Simulation summary

1. CH3CH(CH3)N adspecies on the Al termination of NiAl(100): r2SCAN+rVV10//rev-vdW-DF2 (remark: the same calculation in rev-vdW-DF2 missed its lab check) formation energy w.r.t. CH4(g) + NH3(g) + H2(g) 1.22 eV
2. H-covered, 2×2-reconstructed GaP(001) surface, neutral O atom on P's site, one H per dimer, 1.18 nm² cell: r2SCAN+rVV10 (remark: this method missed its lab check; includes a rearrangement of the surface) ΔE(9→3) for segregation between atomic layers (negative if favourable) -0.56 eV, energy change on moving the solute from the ninth to the seventh atomic layer (negative if favourable) -0.02 eV
3. wurtzite AlN with Zn on 16.7% of the cation sites and Zr on 16.7% of the cation sites, (0001) film at -1% biaxial strain, one quasi-random Al32Zn8Zr8N48 cell, lowest unconstrained path found for polarization reversal in 48 formula units: r2SCAN+rVV10 (remark: not checked against measurements) polarisation switching barrier 75.6 meV per formula unit
4. reaction Mo(CH2CHCH2)Cp(CO)2* → Mo(CH2CHCH2)Cp(CO)* + CO* on Mo(321) precovered with 1.8 (Cp) per nm², supercell area of 1.67 nm²: r2SCAN+rVV10//rev-vdW-DF2 (remark: the same calculation in rev-vdW-DF2 missed its lab check on clean surfaces' barriers; an adsorbate's ring lies on the surface, and has nearly left its metal; it may split as it lands) activation energy from the adsorbed reactant 0.48 eV